DFT results

Crystal  Case  Functional  Remark  O K-edge absorption onset shift relative to the same atom without the defect [eV]  Shift in the center of gravity of the O K-edge absorption relative to the same atom without the defect [eV]
amorphous indium gallium zinc oxide with an atomic ratio of In:Ga:Zn = 3:1:1  O atom (neighbours Ga at 1.88 Å (which has 4 O), Zn at 2.17 Å (4 O), In at 2.20 Å (6 O), In at 2.23 Å (5 O); 2.69 Å from the defect) at an O vacancy (charge +2; the missing O was bonded to 3 In and 1 Ga; nearest metals Ga at 2.1 Å, In at 2.5 Å, In at 2.5 Å, In at 2.7 Å and In at 3.3 Å)  LAK with a full core hole on r2SCAN geometries  such values missed their lab check; a learned potential made the glass  -0.51  -0.08
amorphous Ga2O3  O atom (of a hydroxyl; neighbours Ga at 1.86 Å (which has 4 O), Ga at 1.96 Å (5 O); H at 0.994 Å; 0.99 Å from the defect) at interstitial H (charge +1; as a hydroxyl; nearest metals Ga at 2.4 Å, Ga at 2.5 Å, Ga at 2.6 Å, Ga at 2.7 Å and Ga at 3.2 Å)  r2SCAN with a full core hole  such values missed their lab check; a learned potential made the glass  1.42  0.96
amorphous indium gallium zinc oxide with an atomic ratio of In:Ga:Zn = 1:3:2  O atom (neighbours Ga at 1.91 Å (which has 4 O), Ga at 1.95 Å (4 O), Zn at 2.01 Å (4 O), In at 2.29 Å (5 O); 2.62 Å from the defect) at an O vacancy (charge 0; the missing O was bonded to 2 In, 1 Ga and 1 Zn; nearest metals In at 1.4 Å, Ga at 1.6 Å, In at 2.5 Å, Zn at 2.6 Å and Ga at 3.7 Å)  r2SCAN with half a core hole  such values missed their lab check; a learned potential made the glass  -0.60  -0.23
amorphous indium gallium zinc oxide with an atomic ratio of In:Ga:Zn = 10:1:1  O atom (of a hydroxyl; neighbours In at 2.11 Å (which has 6 O), In at 2.13 Å (6 O); H at 0.973 Å; 0.97 Å from the defect) at interstitial H (charge +1; as a hydroxyl; nearest metals In at 2.6 Å, In at 2.6 Å, Ga at 2.7 Å, In at 3.1 Å and Zn at 3.2 Å)  r2SCAN with a full core hole  such values missed their lab check; a learned potential made the glass  2.41  0.82
amorphous indium gallium zinc oxide with an atomic ratio of In:Ga:Zn = 5:1:3  O atom (neighbours Zn at 1.88 Å (which has 4 O), Zn at 1.91 Å (4 O), In at 2.07 Å (5 O); 3.73 Å from the defect) at an O vacancy (charge 0; the missing O was bonded to 3 In; nearest metals In at 2.0 Å, Zn at 2.2 Å, In at 2.4 Å, In at 2.5 Å and In at 2.9 Å)  r2SCAN with half a core hole  such values missed their lab check; a learned potential made the glass; the structure isn't a minimum in HSE06; it may ionize in a larger cell  -0.44  0.06
amorphous In2O3  O atom (of a hydroxyl; neighbours In at 2.10 Å (which has 4 O), In at 2.13 Å (5 O); H at 0.983 Å; 0.98 Å from the defect) at interstitial H (charge +1; as a hydroxyl; nearest metals In at 2.7 Å, In at 2.8 Å, In at 3.1 Å, In at 3.2 Å and In at 3.2 Å)  r2SCAN with a full core hole  such values missed their lab check; a learned potential made the glass; includes a lasting rearrangement of the glass  1.87  1.28
InGaZnO4 with an amorphous structure  O atom (neighbours Ga at 1.85 Å (which has 4 O), In at 2.12 Å (5 O), In at 2.15 Å (5 O); 3.6 Å from the defect) at an O vacancy (charge 0; the missing O was bonded to 3 In and 1 Ga; nearest metals Ga at 1.4 Å, In at 1.9 Å, In at 2.2 Å, In at 2.6 Å and Ga at 3.4 Å)  LAK with a full core hole on r2SCAN geometries  such values missed their lab check; a learned potential made the glass  -0.10  0.32
amorphous indium gallium zinc oxide with an atomic ratio of In:Ga:Zn = 1:2:1  O atom (neighbours Ga at 1.83 Å (which has 4 O), Ga at 1.85 Å (4 O), Zn at 1.99 Å (4 O); 3.11 Å from the defect) at an O vacancy (charge +2; the missing O was bonded to 3 Ga; nearest metals Ga at 2.5 Å, Ga at 2.6 Å, Ga at 2.8 Å, Zn at 3.5 Å and Ga at 3.6 Å)  r2SCAN with half a core hole  such values missed their lab check; a learned potential made the glass; includes a lasting rearrangement of the glass  -0.43  -0.29
non-crystalline In-Ga oxide of metal composition In:Ga = 1:1  O atom (neighbours Ga at 1.84 Å (which has 4 O), Ga at 1.88 Å (5 O), In at 2.24 Å (5 O); 3.86 Å from the defect) at an O vacancy (charge +2; the missing O was bonded to 2 In and 1 Ga; nearest metals In at 2.1 Å, In at 2.7 Å, Ga at 3.0 Å, Ga at 3.1 Å and Ga at 3.2 Å)  LAK with a full core hole on r2SCAN geometries  such values missed their lab check; a learned potential made the glass; includes a lasting rearrangement of the glass  0.08  0.31
amorphous In-Ga-Zn oxide (In:Ga:Zn = 2:1:2)  O atom (neighbours In at 2.13 Å (which has 5 O), In at 2.20 Å (6 O), In at 2.22 Å (5 O), In at 2.52 Å (6 O); 2.34 Å from the defect) at an O vacancy (charge +2; the missing O was bonded to 3 In and 1 Zn; nearest metals In at 2.1 Å, Zn at 2.1 Å, In at 2.3 Å, In at 2.7 Å and In at 3.3 Å)  r2SCAN with a full core hole  such values missed their lab check; a learned potential made the glass  -0.15  0.28
amorphous indium gallium zinc oxide with an atomic ratio of In:Ga:Zn = 5:1:6  O atom (neighbours Ga at 1.91 Å (which has 4 O), Zn at 2.01 Å (4 O), In at 2.26 Å (5 O), In at 2.28 Å (5 O); 2.14 Å from the defect) at an O vacancy (charge +2; the missing O was bonded to 1 In, 1 Ga and 2 Zn; nearest metals Zn at 2.0 Å, Ga at 2.1 Å, In at 2.3 Å, Zn at 2.8 Å and Zn at 3.0 Å)  r2SCAN with a full core hole  such values missed their lab check; a learned potential made the glass  -0.17  -0.02
amorphous In-Ga-Zn oxide (In:Ga:Zn = 3:1:2)  O atom (neighbours Ga at 1.85 Å (which has 5 O), Zn at 1.97 Å (4 O), Zn at 2.02 Å (4 O), In at 2.25 Å (4 O); 2.87 Å from the defect) at an O vacancy (charge 0; the missing O was bonded to 2 In and 1 Ga; nearest metals In at 1.5 Å, In at 1.6 Å, Ga at 2.9 Å, Ga at 3.1 Å and In at 3.4 Å)  r2SCAN with half a core hole  such values missed their lab check; a learned potential made the glass; it may ionize in a larger cell; includes a lasting rearrangement of the glass  -0.87  -0.10
amorphous indium gallium zinc oxide with an atomic ratio of In:Ga:Zn = 2:2:1  O atom (of a hydroxyl; neighbours Ga at 1.82 Å (which has 4 O), In at 2.13 Å (6 O); H at 1.010 Å; 1.01 Å from the defect) at interstitial H (charge +1; as a hydroxyl; nearest metals Ga at 2.3 Å, Ga at 2.3 Å, Zn at 2.4 Å, Zn at 2.5 Å and In at 2.6 Å)  r2SCAN with half a core hole  such values missed their lab check; a learned potential made the glass; includes a lasting rearrangement of the glass  1.13  1.43
non-crystalline In-Ga oxide of metal composition In:Ga = 3:1  O atom (of a hydroxyl; neighbours In at 2.13 Å (which has 6 O), Ga at 2.20 Å (5 O), In at 2.25 Å (5 O); H at 0.972 Å; 0.97 Å from the defect) at interstitial H (charge +1; as a hydroxyl; nearest metals In at 2.8 Å, Ga at 2.9 Å, In at 2.9 Å, In at 3.1 Å and In at 3.1 Å)  r2SCAN with half a core hole  such values missed their lab check; a learned potential made the glass; includes a lasting rearrangement of the glass  2.34  1.34
amorphous In-Zn oxide (In:Zn = 1:3)  O atom (neighbours Zn at 1.95 Å (which has 4 O), Zn at 2.07 Å (4 O), Zn at 2.08 Å (4 O), In at 2.11 Å (5 O); 2.44 Å from the defect) at an O vacancy (charge 0; the missing O was bonded to 3 In and 1 Zn; nearest metals In at 2.0 Å, In at 2.0 Å, In at 2.7 Å, Zn at 2.7 Å and Zn at 2.9 Å)  r2SCAN with a full core hole  such values missed their lab check; a learned potential made the glass; it may ionize in a larger cell  -0.14  -0.34
amorphous indium gallium zinc oxide with an atomic ratio of In:Ga:Zn = 4:1:1  O atom (of a hydroxyl; neighbours Zn at 1.99 Å (which has 5 O), Ga at 2.07 Å (5 O), In at 2.24 Å (6 O); H at 1.025 Å; 1.03 Å from the defect) at interstitial H (charge +1; as a hydroxyl; nearest metals Zn at 2.3 Å, In at 2.6 Å, Ga at 2.7 Å, In at 2.7 Å and In at 2.9 Å)  r2SCAN with half a core hole  such values missed their lab check; a learned potential made the glass; includes a lasting rearrangement of the glass  1.11  1.05